Simulation summary

| formula | case | theory | remark | result |
|---|---|---|---|---|
| TiN(001)/m-HfO2(010)/TiN(001) (+3.7 O/nm²) | O vacancy (2.0 Å into the monoclinic HfO2(010) from the electrode's outer plane; nearest its centre are O at 0.1 Å, Hf at 1.9 Å and Ti at 2.0 Å) in a stack | PBEsol on r²SCAN geometries | atoms' shifts narrowly missed their lab check; one small model of the interface; includes a wider rearrangement of the stack; atoms move off their sites; the defect has rebonded away from its first site | initial-state N 1s core-level shift (CLS) in binding energy due to the defect for a single atom at 3.0 Å from its centre (higher in value of 2 inequivalent sites there) 0.14 eV; change in initial-state O 1s binding energy caused by the defect at one atom 3.2 Å from its centre -0.08 eV; change in initial-state Ti 2p binding energy caused by the defect at one atom 3.4 Å from its centre -0.16 eV; change in initial-state O 1s binding energy caused by the defect at one atom 3.4 Å from its centre -0.09 eV; change in initial-state Hf 4f binding energy caused by the defect at one atom 3.5 Å from its centre 0.23 eV |
| Si3N4 on the polar faces of GaN | N vacancy (charge -1; 5.1 Å into the amorphous Si3N4 from the interface at the Ga face (0001) of GaN; nearest its centre are Si at 1.4 Å, Si at 1.9 Å and N at 2.6 Å) in a stack | PBEsol on HSE06 geometries | atoms' shifts narrowly missed their lab check; one small model of the interface; includes a wider rearrangement of the stack | change in initial-state N 1s binding energy caused by the defect at one atom 3.3 Å from its centre -0.59 eV; initial-state Si 2p core-level shift (CLS) in binding energy due to the defect for a single atom at 3.3 Å from its centre (lower in value of 2 inequivalent sites there) -0.77 eV; initial-state Si 2p core-level shift (CLS) in binding energy due to the defect for a single atom at 3.3 Å from its centre (higher in value of 2 inequivalent sites there) -0.15 eV |